| Crystal | Space group | Case | Theory | Remark | Result |
|---|---|---|---|---|---|
| SiGe | Ama2 | -0.8% uniaxial strain along [100] | LDA | - | energy relative to the unstrained cell 0.656 meV/atom; uniaxial stress, positive in tension -1.279 GPa |
| Mg2O3Zn | Immm | +2% biaxial strain in the (010) plane | PBE | - | energy relative to the unstrained cell 5.722 meV/atom; mean in-plane stress, positive in tension 4.671 GPa |
| GeO8Si2Sn | Imm2 | +2% biaxial strain in the (001) plane, other dimensions held | SevenNet-l3i5 (machine-learned potential) | - | energy relative to the unstrained cell 8.864 meV/atom; mean in-plane stress, positive in tension 6.988 GPa |
| Al2GaInO6 | Cm | -3% biaxial strain in the (010) plane, other dimensions held | SevenNet-0 (machine-learned potential) | - | energy relative to the unstrained cell 22.94 meV/atom; mean in-plane stress, positive in tension -11.50 GPa |
| wurtzite zinc selenide | P63mc | +2% biaxial strain in the (0001) plane | PBEsol | - | energy relative to the unstrained cell 6.738 meV/atom; mean in-plane stress, positive in tension 2.470 GPa |
| BaO6SrZr2 | Amm2 | -3% biaxial strain in the (100) plane | PBEsol | - | energy relative to the unstrained cell 32.70 meV/atom; mean in-plane stress, positive in tension -12.85 GPa |
| IGZO (InGaZnO4) | R3m | -2% biaxial strain in the (0001) plane | PBEsol | - | energy relative to the unstrained cell 8.514 meV/atom; mean in-plane stress, positive in tension -6.050 GPa |
| CaO6SrTi2 | I-42m | +3% shear strain between [100] and [001] | MACE-MPA-0 (machine-learned potential) | - | energy relative to the unstrained cell 0.472 meV/atom; shear stress 2.745 GPa |
| Ag3AuCu2Sn2 | Amm2 | -2.25% biaxial strain in the (001) plane | rSCAN | doubtful | energy relative to the unstrained cell 5.132 meV/atom |
| I2O6Zn | P21 | +1.5% biaxial strain in the (001) plane, other dimensions held | AM05 | doubtful: it relaxed to a cell whose proportions differ from the given one's by over 8% | energy relative to the unstrained cell 2.133 meV/atom; mean in-plane stress, positive in tension 1.499 GPa |
| C2CrHf3N2 | P4mm | +1% biaxial strain in the (001) plane | PET-OMat-S (machine-learned potential) | - | energy relative to the unstrained cell 3.678 meV/atom; mean in-plane stress, positive in tension 4.941 GPa |
| awaruite (FeNi3) | - | +3% biaxial strain in the (001) plane | EAM (force field) | - | energy relative to the unstrained cell 14.73 meV/atom; mean in-plane stress, positive in tension 6.090 GPa |